DFT results

TiSi (space group Pnma), Y on Ti's site, rich limits set by the pure elements or spontaneous vacancies, ignoring other compounds | PBEsol on r2SCAN geometries (remark: not checked against measurements) | solution energy (Ti-rich, Y from bulk Y): 1.11 eV | solution energy (Si-rich, Y from bulk Y): -0.60 eV
glassy GeS<sub>2</sub>, one Cl2 molecule, lowest-energy site in one cell, centered 3.68 Å from the nearest atom of the pristine glass, shortest contact Cl–S 2.65 Å | rev-vdW-DF2 on r2SCAN+rVV10 geometries (remark: not checked against measurements; a learned potential made the glass; for the intact gas, which may also react with the glass) | solution energy (from the free gas, negative if bound): -0.84 eV
trigonal divanadium nitride (V<sub>2</sub>N) (space group P-31m, trigonal), palladium dopant on a nitrogen site, most stable of the symmetry-inequivalent sites | optB86b-vdW on r2SCAN geometries (remark: not checked against measurements) | solution energy (against bulk Pd and N2): 6.97 eV
cubic cobalt disilicide (CoSi<sub>2</sub>) (space group Fm-3m, cubic), hafnium dopant on a cobalt site, chemical potentials bounded by the elemental phases or spontaneous vacancy formation, competing compounds not considered | RPBE on r2SCAN geometries (remark: not checked against measurements) | solution energy (Co-rich, Hf from bulk Hf): 2.88 eV | solution energy (Si-rich, Hf from bulk Hf): 1.64 eV